With PET-OMat-S (machine-learned potential), we obtain for TaCu [No. 187] a Voigt–Reuss–Hill shear modulus of 29.80 GPa, an E_Hill of 84.19 GPa, a C11 of 206.5 GPa, a C12 of 192.8 GPa, a C13 of 91.73 GPa and a C33 of 282.7 GPa.
With PET-OMat-S (machine-learned potential), we obtain for CrFeCoCd [No. 216] a Voigt–Reuss–Hill shear modulus of 9.64 GPa, an E_Hill of 28.25 GPa, a C11 of 139.9 GPa, a C12 of 129.4 GPa, a C44 of 14.53 GPa and a Hill-averaged Poisson ratio of 0.465.
Calculations on WMoRu6 [P-6m2] with PET-OMat-S (machine-learned potential) yield a Voigt–Reuss–Hill shear modulus of 110.1 GPa, an E_Hill of 289.1 GPa, a C11 of 392.1 GPa, a C12 of 192.7 GPa, a C13 of 168.9 GPa and a C33 of 475.5 GPa.
With PET-MAD-S 1.6 (machine-learned potential), we obtain for Sc2PBr [No. 123] a Voigt–Reuss–Hill shear modulus of 19.06 GPa, an E_Hill of 53.05 GPa and a highest Γ-point phonon frequency of the simulation cell of 205.1 cm^-1.
Calculations on ordered Ta0.5Nb0.5P [No. 44] with GGA-PBEsol yield a Voigt–Reuss–Hill shear modulus of 119.8 GPa, an E_Hill of 302.2 GPa, a Hill-averaged Poisson ratio of 0.262, a polycrystalline longitudinal sound velocity of 6.423 km/s, a transverse sound velocity v_t of the polycrystalline aggregate of 3.650 km/s and a θ_D^el of 484.5 K.
Calculations on rock-salt ZrAs with SevenNet-0 (machine-learned potential) yield a Voigt–Reuss–Hill shear modulus of 43.68 GPa, an E_Hill of 117.7 GPa, a C11 of 259.7 GPa, a C12 of 62.10 GPa, a C44 of 23.47 GPa and a Hill-averaged Poisson ratio of 0.347.
With SevenNet-0 (machine-learned potential), we obtain for Mg3CdZn2Te6 [Pm] a Voigt–Reuss–Hill shear modulus of 11.67 GPa, an E_Hill of 31.62 GPa, a Hill-averaged Poisson ratio of 0.354, a polycrystalline longitudinal sound velocity of 3.381 km/s, a transverse sound velocity v_t of the polycrystalline aggregate of 1.605 km/s and a θ_D^el of 167.6 K.
Calculations on PbSO4 [No. 31] with GGA-PBE yield a Voigt–Reuss–Hill shear modulus of 16.88 GPa, an E_Hill of 42.90 GPa, a Hill-averaged Poisson ratio of 0.270, a polycrystalline longitudinal sound velocity of 3.180 km/s and a transverse sound velocity v_t of the polycrystalline aggregate of 1.784 km/s.